Simulation summary

According to HSE06 with spin–orbit coupling, InAlN (25% In)/In₀.₁₂₅Al₀.₂₅Ga₀.₆₂₅N grown on GaN(0001) (remark: this method failed a lab check: barrier for holes) has a band offset VBM(In₀.₂₅Al₀.₇₅N) − VBM(In₀.₁₂₅Al₀.₂₅Ga₀.₆₂₅N) of -0.166 eV.

According to r2SCAN with HSE06 band edges, La on AlGaSb2(001) (remark: this method failed a lab check: a barrier's change between two contacts on one III–V crystal; this method failed a lab check: a barrier's change between two nitrides or other such compounds on Si or Ge) has a Schottky barrier Φn of 0.00 eV and a Schottky barrier Φp of 0.85 eV.

At the r2SCAN+rVV10 level, P63/mcm Hf5Si3(0001) on Cmcm ZrTe5(010) shows an ideal work of separation of 2.07 J/m², a minimum interfacial distance of 2.79 Å and a Φ(Hf₅Si₃) − Φ(ZrTe₅) of -1.33 eV.

According to r2SCAN with HSE06 band edges, Nb₃Te/4H-SiC(0001) (remark: this method failed its lab check) has a Schottky barrier Φn of 1.30 eV and a Schottky barrier Φp of 1.84 eV.